First-principles data

At the r2SCAN meta-GGA level, Si-site W impurity at the basal 90° Shockley partial dislocation with C core in SiC [P63mc, hexagonal] (4H polytype, Burgers vector 1/3⟨1-100⟩, line along ⟨11-20⟩, glide plane (0001), core structure: glide set, with the double-period reconstruction, one defect per 12.3 Å of line) (remark: not checked against measurements) shows a transition level above the bulk valence band (0/-1, at the core) of 1.83 eV, a transition level above the bulk valence band (+2/+1, in the bulk) of 0.76 eV and a transition level above the bulk valence band (+1/0, in the bulk) of 1.34 eV.
At the r2SCAN meta-GGA level, Al-site Au at the 30° Sb-core Shockley partial in AlSb [F-43m, cubic] (Burgers vector 1/6⟨112⟩, line along ⟨110⟩, glide plane (111), core structure: glide set, with its core atoms paired along the line, one defect per 17.5 Å of line) (remark: not checked against measurements; includes the potential of a charged line, which depends on the cell) shows a transition level above the bulk valence band (0/-1, at the core) of 0.48 eV.
At the r2SCAN meta-GGA level, Si_As at the As core of the 30° Shockley partial dislocation in AlAs [F-43m, cubic] (Burgers vector 1/6⟨112⟩, line along ⟨110⟩, glide plane (111), core structure: glide set, with its core atoms paired along the line, one defect per 16.1 Å of line) (remark: not checked against measurements) shows a transition level above the bulk valence band (0/-1, in the bulk) of 0.19 eV.
According to r2SCAN meta-GGA, C on In's site at the In core of the 30° Shockley partial in InP [F-43m] (Burgers vector 1/6⟨112⟩, line along ⟨110⟩, glide plane (111), core structure: glide set, with its core atoms paired along the line, one defect per 16.7 Å of line) (remark: not checked against measurements; includes the potential of a charged line, which depends on the cell) has a transition level above the bulk valence band (+1/0, at the core) of 0.90 eV.
At the r2SCAN meta-GGA level, Ru on Si's site at the 90° Shockley partial in Si [Fd-3m] (Burgers vector 1/6⟨112⟩, line along ⟨110⟩, glide plane (111), core structure: glide set, with the single-period reconstruction, one defect per 15.4 Å of line) (remark: not checked against measurements) shows a transition level above the bulk valence band (0/-1, at the core) of 0.34 eV.
At the HSE06 on r2SCAN geometries level, an Al vacancy at the perfect screw dislocation in the basal plane of AlN [P63mc, hexagonal] (Burgers vector 1/3⟨11-20⟩, line along ⟨11-20⟩, core structure: shuffle set, in the middle of a six-membered ring, one defect per 12.4 Å of line) (remark: not checked against measurements) shows a transition level above the bulk valence band (+1/0, in the bulk) of 1.02 eV, a transition level above the bulk valence band (0/-1, in the bulk) of 2.04 eV, a transition level above the bulk valence band (-1/-2, in the bulk) of 2.34 eV and a transition level above the bulk valence band (-2/-3, in the bulk) of 2.79 eV.
According to r2SCAN meta-GGA, interstitial Li at the Ga core of the perfect 60° dislocation in GaAs [F-43m] (Burgers vector 1/2⟨110⟩, line along ⟨110⟩, glide plane (111), core structure: glide set, with a 5/7 ring and a single period, one defect per 16.0 Å of line) (remark: not checked against measurements; includes the potential of a charged line, which depends on the cell) has a transition level above the bulk valence band (+1/-1, at the core) of 0.55 eV.
At the r2SCAN meta-GGA level, arsenic on the oxygen site at the undissociated basal-plane screw dislocation in ZnO [P63mc, hexagonal] (Burgers vector 1/3⟨11-20⟩, line along ⟨11-20⟩, core structure: shuffle set, in the middle of a six-membered ring, one defect per 12.9 Å of line) (remark: not checked against measurements) shows a transition level above the bulk valence band (+3/+1, at the core) of 0.69 eV, a transition level above the bulk valence band (+3/+1, in the bulk) of 0.16 eV, a transition level above the bulk valence band (+1/0, in the bulk) of 0.54 eV and a transition level above the bulk valence band (0/-1, in the bulk) of 1.13 eV.